Q: What does LDA give for zincblende BiTl (remark: doubtful: it includes the strain energy of another functional's geometry)?
A: The formation energy per atom is 0.25 eV/atom.

Q: What does PBEsol give for a neutral Al vacancy in La2FeAlO6 (R-3) (40-atom cell, from the pure elements) (remark: doubtful)?
A: The defect formation enthalpy ΔH$_{f}$ is 5.73 eV.

Q: What does HSE06@PBE give for the (1 0 0) MgKAs surface (P4/nmm, No. 129) (9.2 Å slab)?
A: The computed band gap E$_{g}$ is 1.51 eV.

Q: What does LDA give for HfZrS2Te2 (Pm) (remark: doubtful: it includes the strain energy of another functional's geometry)?
A: The formation energy per atom is -1.33 eV/atom.